DFT results

crystal & space group & system & functional & remark & result \\
\hline
In₃Ga₄P₃As₄ & R3m, rhombohedral & cadmium incorporated on the indium sublattice (next to 4 As), 1-in-9 replacement & rMS-RPBEl & doubtful & total spin moment m_s of the cell 0.482 μ_B; maximum site-projected spin moment 0.042 μ_B \\
GeO₂ & Pnma, orthorhombic & indium incorporated on the germanium sublattice, 1-in-8 replacement & TPSS & - & total spin moment m_s of the cell 1 μ_B; maximum site-projected spin moment 0.243 μ_B \\
Y₂HfGa₂ (100) & P4/mbm, tetragonal & film thickness 14.5 Å & HSE12s & - & mean density of states in a window of roughly ±0.2 eV centred on E_F 0.849 states/eV per atom \\
5H-CaAlSi & - & arsenic incorporated on the silicon sublattice (site 3 of 3), 1-in-20 replacement & HSE06 & - & mean density of states in a window of roughly ±0.4 eV centred on E_F 0.243 states/eV per atom \\
ScBN2 & P3m1 & (11-20) surface, 4.6 Å film & r²SCAN & - & E_vac − E_CBM 1.69 eV \\
Cs₂LuAgCl₆ & Fm-3m, cubic & neutral antisite silver on the cesium sublattice, 40-atom host supercell, chemical potentials taken from the elemental phases & PBEsol+D3(BJ) & doubtful: it includes the strain energy of another functional's geometry & ΔE_f 4.85 eV \\
Cd₂Zn₄S₅Se & Cm, monoclinic & neutral selenium interstitial, 36-atom host supercell, chemical potentials taken from the elemental phases & PBEsol+D3(BJ) & doubtful: it includes the strain energy of another functional's geometry & ΔE_f 1.59 eV \\
Ba₅Ca & Amm2, orthorhombic & - & HSE06 & - & theoretical electronic band gap 0.00 eV \\
SrAuZn & Pnma, orthorhombic & - & PET-OMat-S (machine-learned potential) & - & incompressibility 45 GPa \\
Ti₂VSe₆ & C2/m, monoclinic & atomically thin sheet, layer number N = 1 & rVV10 & - & electron work function 5.50 eV \\
TaNb2W3 & P4/mmm & (110) surface, 9.1 Å film & HISS+SOC & - & electron work function 4.90 eV \\
La₆CuSe₅ (010) & C2/m, monoclinic & film thickness 19.1 Å & r2SCAN+D4 & - & electron work function 2.58 eV \\